Simulation summary

Task: estimate the hybrid DFT (HSE06) result for RuAgF6 [P-31c] (at 10 GPa).
Answer: mean electron mass 2.88 m_e

Task: estimate the DFT (PBEsol) result for monoclinic Zn2Zr3O8 [C2/m, no. 12].
Answer: mean electron mass 0.68 m_e

Task: estimate the optPBE-vdW result for cubic YCoZn4 [F-43m, no. 216] (at a pressure of 7.5 GPa) (remark: doubtful: the gap is so narrow that the bands may be inverted).
Answer: mean electron mass 0.83 m_e

Q: What does DFT (PBEsol) give for α-silver gallate [R-3m, no. 166] (biaxially strained by +0.75% in the (0001) plane)?
A: The mean electron mass is 0.33 m_e.